DFT results

Crystal, Symmetry, System, Theory, Remark, Result
diamond cubic Si, Fd-3m, "As on Si's site next to Zn on Si's site, charge +1, spin 1, about C3v symmetry, nucleus: Si with 4 Si at 2.35 to 2.36 Å, 7.7 Å from the atom with the most spin, mean of 6 alike", DD-PBE0 on HSE06 geometries, the ground state is unsure; probably depends on the cell's size, spin density integrated over the atom's Voronoi cell 0.015 electrons
3C-SiC, F-43m, "N dopant on a C site adjacent to a missing C atom (N_C–V_C), 3C polytype, charge 0, spin 1/2, about Cs symmetry, nucleus: Si with 4 C at 1.88 to 1.89 Å, 3.05 Å from the atom with the most spin, mean of 2 alike", DFT-HSE06, -, spin density integrated over the atom's Voronoi cell 0.008 electrons; integrated s spin density inside the atomic PAW sphere 0.001 electrons; atomic p spin population ρ_p (PAW sphere) 0.003 electrons; N_d↑ − N_d↓ in the atom's PAW sphere 0.001 electrons